crystal, space group, system, functional, remark, electron affinity [eV]
orthorhombic GeO₂, "Pnma, #62", "(100) surface, d_slab = 7.2 Å", DFT-LDA, -, 4.56
NaLiZnSe2, C2/m, "(110) surface, 7.6 Å film", optB88-vdW, -, 3.32
orthorhombic SnSi₂Ge₃, "Cmc2₁, #36", "(010) surface, 10.5 Å film with H-terminated surfaces", HSE12s, doubtful: this k-mesh is coarse for a metal, 3.51
Hf₂SnSe₆, -, two-dimensional structure, DFT-LDA, -, 6.03
AgCdInS3, Cm, "(010) surface, 8.1 Å film", HISS, -, 4.06
monoclinic RuAsSe, "P2₁, #4", "(100) surface, d_slab = 11.2 Å", r2SCAN+rVV10, -, 5.04
orthorhombic FeSeO₄, "Pmn2₁, #31", "(100) surface, d_slab = 11.9 Å", hybrid DFT (HSE06), not the ground state, 4.17
RbBS₂, -, "(11-20) thin film, roughly 8 Å in thickness, outermost Rb sites occupied by Na", DFT (r2SCAN), -, 1.99
orthorhombic SmOF, "Pnma, #62", "(001) surface, d_slab = 3.4 Å", DFT (r2SCAN), -, 4.83
rhombohedral BaMoF₆, "R-3m, #166", "(11-20) surface, d_slab = 11.2 Å", r2SCAN+D3(BJ)-ATM, -, 5.40
InSiTe₃, -, "neutral tellurium vacancy (VTe) in a sheet, 30 atoms per supercell", vdW-DF3-opt2, doubtful, 4.64
monoclinic NbVO₅, "P2₁/m, #11", "(010) surface, d_slab = 5.5 Å", HISS, -, 4.39